We ran ωB97M-V with measured sublimation enthalpies on the reaction Ru(acac)3(g) + 3/4 (CH3)3CNH2(g) → Ru(s) + 57/8 C2H4(g) + 3 CO2(g) + 3/4 HCN(g) (acac: acetylacetonate) (remark: this method missed its lab check) and found that its reaction enthalpy at 298 K is 4.83 eV.
We ran CCSD(T) with measured sublimation enthalpies on the reaction MoHCp(CO)3(g) + 5 H2O2(g) → Mo(s) + 5 CO2(g) + 3 CO(g) + 8 H2(g) and found that its reaction enthalpy at 298 K is -13.28 eV.